DFT results

formula & space group & functional & bulk modulus [GPa] \\
\hline
SrHfZr$_2$N$_4$ (strontium hafnium zirconium nitride) & R3m, no. 160 & r2SCAN & 208 \\